Simulation summary

We ran r2SCAN on HSE06 geometries on a B–Cl defect pair (B$_\text{Si}$–Cl$_\text{C}$) in 4H-SiC (P6$_3$mc) (4H polytype, charge -1, spin 1/2, on the hexagonal site of C and the quasi-cubic site of Si, about C1 symmetry, nucleus: Si with 3 C at 1.83 to 1.84 Å and 1 Cl at 2.44 Å, with the most spin) and found that its net spin on the atom (in its Voronoi cell) is 0.305 electrons.